{"compound": "LaY5As6", "space_group": "C2/m", "system": "under biaxial strain of +2% in the (010) plane", "method": "PET-MAD-S 1.6 (machine-learned potential)", "energy relative to the unstrained cell [meV/atom]": 9.326, "mean in-plane stress, positive in tension [GPa]": 2.786}
{"compound": "Pt2AgNiSi4", "space_group": "Pm", "system": "under biaxial strain of -1.5% in the (001) plane", "method": "r²SCAN", "lattice constant a [Å]": 5.429, "lattice constant b [Å]": 3.497, "lattice constant c [Å]": 6.135, "density [g/cm³]": 9.538, "mean distance to the nearest neighbour [Å]": 2.388, "shortest distance from Ni to its first shell of neighbours [Å]": 2.372}
{"compound": "In4Al2NAs5", "space_group": "P3m1", "method": "GGA-PBEsol", "elastic constant C44 [GPa]": 23.10, "Poisson's ratio (Hill average)": 0.317, "longitudinal speed of sound in a polycrystal [km/s]": 4.438, "transverse speed of sound in a polycrystal [km/s]": 2.299, "elastic Debye temperature [K]": 265.3}
{"compound": "Ta2WMo5", "space_group": "I4/mmm", "method": "HSE", "density of states within about 0.2 eV of the Fermi level [states/eV per atom]": 0.372}
{"compound": "CaSnO3 (calcium metastannate)", "space_group": "R-3", "system": "+1.5% shear, axes [1-100] and [11-20]", "method": "r²SCAN", "mean distance to the nearest neighbour [Å]": 2.106, "shortest distance from O to its first shell of neighbours [Å]": 2.056, "longest distance from O to its first shell of neighbours [Å]": 2.470}
{"compound": "SnGeSeTe", "space_group": "R3m", "method": "GGA-PBEsol", "formation energy [eV/atom]": -0.3}
{"compound": "LaCoNb2O7Br", "space_group": "P4/mmm", "system": "under biaxial strain of -0.75% in the (001) plane", "method": "GGA-PBEsol", "net magnetic moment [μB/atom]": 0.2}
{"compound": "MnAgIn2Te4", "space_group": "I-42m", "method": "HSE", "volume [Å³/atom]": 35}
{"compound": "Ba4SnGe3O12", "space_group": "P1", "system": "under biaxial strain of +1% in the (001) plane", "method": "HSE", "lattice constant a [Å]": 4.552, "lattice constant b [Å]": 5.937, "lattice constant c [Å]": 13.08, "density [g/cm³]": 5.064, "mean distance to the nearest neighbour [Å]": 1.950, "shortest distance from Ge to its first shell of neighbours [Å]": 1.718}
{"compound": "D019 Ni3Sn", "system": "under an applied pressure of 4 GPa", "method": "r²SCAN", "change in volume [%]": -2.028}
{"compound": "YLuCr2O8", "space_group": "I-4m2", "system": "magnetic ordering: ferromagnetic", "method": "optB86b-vdW", "net magnetic moment [μB/atom]": 0.2}
{"compound": "Ti5Ni3", "space_group": "Im-3m", "method": "PET-OMat-S (machine-learned potential)", "volume [Å³/atom]": 14}
{"compound": "Cu2CdSiS2Se2", "space_group": "C2", "method": "PET-MAD-S 1.6 (machine-learned potential)", "formation energy [eV/atom]": -0.6}
{"compound": "BiPO4 (bismuth orthophosphate)", "space_group": "I4_1/amd", "method": "LC-ωPBE", "onset of strong absorption (10 per μm) [eV]": 11.28, "reflectance at 589 nm [%]": 6.318, "refractive index at 589 nm": 1.671, "extinction coefficient at 589 nm": 0.000, "refractive index at 193 nm": 1.770, "extinction coefficient at 193 nm": 0.000}
{"compound": "Pb2VO4", "space_group": "I4/mmm", "system": "in the unit cell of Ba2VO4", "method": "PBEsol+DMFT", "calculated band gap [eV]": 0.0}
{"compound": "Y4AsSb2Se", "space_group": "Imma", "system": "Imma order with 46% unlike pairs", "method": "r²SCAN", "formation energy [eV/atom]": -1.7}